Compound  Symmetry  Method  Result
C15H13N3  P21  r²SCAN+SOC  valence-band spin-splitting energy 0.00 meV; conduction band spin-splitting energy 0.00 meV
Ba2La3NpN6  C2/m  r2SCAN meta-GGA  average partial charge on barium by Bader partitioning 1.30 e; average partial charge on lanthanum by Bader partitioning 1.68 e; average partial charge on neptunium by Bader partitioning 2.22 e; average partial charge on nitrogen by Bader partitioning -1.65 e